(110) Cd3HgS4 surface (space group Pmn21), film 10.8 angstroms in thickness; PET-OMAD-S (machine-learned potential); specific surface energy: 0.33 J m-2
alpha′-Ag3In (space group Pm-3m), Cr substituting for Ag, substitution level 1/24; DFT (PBEsol); substitution energy E_sub: 1.18 eV
WMoGe4 (space group Cmmm), (010) surface, 12.3 Å film; r2SCAN+SOC; DOS near EF (about ±0.2 eV): 0.537 states/eV per atom
MoFeIr6 (space group P4/mmm), neutral Mo vacancy, 32-atom cell; DFT (PBEsol) (remark: not the ground state; doubtful); net spin magnetization integrated over the cell: 11.93 Bohr magnetons